| formula | space group | theory | maximum ρλ over the transport axes [×10⁻¹⁶ Ω m²] |
|---|---|---|---|
| IrLaRhSb2 | #129 | r²SCAN | 45.6 |
| As2GdNi2 | #139 | r²SCAN | 18.4 |